Computed values

Ge [Fd-3m], uniaxial strain ε_zz, z ⊥ (110), ε_xx = ε_yy = ε_xy = 0; DFT-r2SCAN; in-plane normal stress (along [001], at the highest stress, positive in tension) 5.10 GPa; in-plane normal stress (perpendicular to [001] in the plane, at the highest stress, positive in tension) 1.47 GPa; shortest Ge-Ge distance (among the unstrained crystal's neighbours, at the highest stress) 2.51 Å; longest Ge-Ge distance (among the unstrained crystal's neighbours, at the highest stress) 2.82 Å
InP [F-43m], uniaxial strain ε_zz, z ⊥ (110), ε_xx = ε_yy = ε_xy = 0; DFT-r2SCAN; in-plane normal stress (along [001], at the highest stress, positive in tension) 5.73 GPa; in-plane normal stress (perpendicular to [001] in the plane, at the highest stress, positive in tension) 2.55 GPa; shortest In-P distance (among the unstrained crystal's neighbours, at the highest stress) 2.59 Å; longest In-P distance (among the unstrained crystal's neighbours, at the highest stress) 2.95 Å
Ir [Fm-3m], (100) biaxial tension, equal in-plane strains, zero out-of-plane normal stress; DFT-r2SCAN (remark: past the first instability in r2SCAN); in-plane normal stress (along [010], at the highest stress, positive in tension) 39.5 GPa; in-plane normal stress (perpendicular to [010] in the plane, at the highest stress, positive in tension) 39.5 GPa; shortest Ir-Ir distance (among the unstrained crystal's neighbours, at the highest stress) 2.76 Å; longest Ir-Ir distance (among the unstrained crystal's neighbours, at the highest stress) 3.02 Å
Ru [P63/mmc], in uniaxial strain normal to (11-20), lateral lattice held; DFT-r2SCAN (remark: past the first instability in r2SCAN); in-plane normal stress (along [0001], at the highest stress, positive in tension) 26.3 GPa; in-plane normal stress (perpendicular to [0001] in the plane, at the highest stress, positive in tension) 24.9 GPa; shortest Ru-Ru distance (among the unstrained crystal's neighbours, at the highest stress) 2.66 Å; longest Ru-Ru distance (among the unstrained crystal's neighbours, at the highest stress) 3.19 Å
TiN [Fm-3m], (110) biaxial tension, equal in-plane strains, zero out-of-plane normal stress; DFT-r2SCAN (remark: run without spin, though a magnetic state lies lower at the highest stress; past the first instability in r2SCAN); in-plane normal stress (along [001], at the highest stress, positive in tension) 45.9 GPa; in-plane normal stress (perpendicular to [001] in the plane, at the highest stress, positive in tension) 76.5 GPa; shortest Ti-N distance (among the unstrained crystal's neighbours, at the highest stress) 2.3 Å; longest Ti-N distance (among the unstrained crystal's neighbours, at the highest stress) 2.62 Å